We ran r2SCAN on HSE06 geometries on the vacancy-Si pair (Vac_{C}–Si_{C}) in 4H-silicon carbide (space group P63mc) (4H polytype, charge +1, spin 1/2, on the quasi-cubic site of C and the quasi-cubic site of C, about C1 symmetry, nucleus: C with 4 Si at 1.86 to 1.90 Å, 3.78 Å from the atom with the most spin) (remark: in a test radical the isotropic part was over 25% off the all-electron value) and found that its isotropic HFCC for ¹³C is 24.2 MHz and its dipolar part of the ¹³C hyperfine interaction, (A∥ − A_iso)/2 is 5.26 MHz.